DFT results

DFT (LDA) gives BiSbS3 (space group R3m) a formation enthalpy of 0.08 eV atom⁻¹. MACE-MPA-0 (machine-learned potential) predicts that monoclinic InGaO3 (space group C2/m) has a formation enthalpy of -1.89 eV atom⁻¹. DFT-r2SCAN predicts that Zn₃S₂Te (space group P3m1) has a formation enthalpy of -0.78 eV atom⁻¹. rVV10 gives a two-dimensional (2D) nanosheet of Hf₂S₃Se a formation enthalpy of -1.51 eV atom⁻¹. DFT (LDA) gives cubic perovskite CsMgF₃ a formation enthalpy of -3.73 eV atom⁻¹. MACE-MPA-0 (machine-learned potential) gives Sr2AlNbO6 (space group I4/m) a formation enthalpy of -3.11 eV atom⁻¹. MACE-MPA-0 (machine-learned potential) predicts that La₂RuAlO₆ (space group P4/mmm) has a formation enthalpy of -2.78 eV atom⁻¹. revTPSS gives Na₄Au₂CTe (space group Amm2) (remark: doubtful: it includes the strain energy of another functional's geometry) a formation enthalpy of -0.02 eV atom⁻¹.